Simulation summary

We ran HSE06+SOC on the GaSb/Ga$_{0.875}$In$_{0.125}$Sb heterojunction (substrate: GaSb(110)) and found that its barrier height for electrons going from GaSb to Ga0.875In0.125Sb is -0.0629 eV, its barrier height for holes going from GaSb to Ga0.875In0.125Sb is -0.0602 eV, its calculated E$_g$(GaSb) is 0.593 eV and its calculated E$_g$(Ga0.875In0.125Sb) is 0.470 eV.
We ran r²SCAN+rVV10 with HSE06 band edges on BeO (10$\bar{1}$0) on a MgPdF$_6$ (11$\bar{2}$0) substrate, coincidence cell 3 and found that its barrier height for holes going from BeO to MgPdF$_6$ is 1.97 eV and its barrier height for electrons going from MgPdF$_6$ to BeO is 7.33 eV.
We ran r²SCAN+rVV10 on ScSe (100) deposited on cubic GaN (110) and found that its shortest nearest-neighbor distance across the interface is 2.02 Å and its interface dipole barrier is -1.08 eV.
When ThOTe (001) on a RbErS$_2$ (0001) substrate is calculated with r²SCAN+rVV10 with HSE06 band edges (remark: 4f levels left out), the barrier height for holes going from ThOTe to RbErS$_2$ is -0.507 eV and the barrier height for electrons going from RbErS$_2$ to ThOTe is -3.13 eV.